DFT results

At the DFT (r2SCAN) level, a (001)-oriented surface of TiNbSb (P4/nmm) (thickness t = 17.6 Å) shows a surface energy of 2.8 J m⁻².
According to HISS, a (001)-oriented surface of EuHfS3 (Pnma) (thickness t = 12.9 Å) has a magnetization M of 1.4 μB/atom.